Simulation summary

r²SCAN+rVV10 gives SrLa5As6 (C2/m) a worst-axis resistivity scaling figure of merit ρ0 × λ of 33.5 ×10⁻¹⁶ Ω m².